First-principles data

Task: estimate the r2SCAN-D4/SMD//B3LYP-D4 result for OH⁻-induced rupture of the Si–Si bond in the model SiGe cluster SiH(GeH3)2-SiH3 in water (3 additional explicit water molecules, 1 M etchant, associative mechanism) (remark: this method missed its lab check; in ωB97M-V/SMD it lies below a neighboring minimum, so is no barrier from that side).
Answer: G(TS3, H transfer) − G(isolated reactants) at 25 °C 38.3 kJ mol⁻¹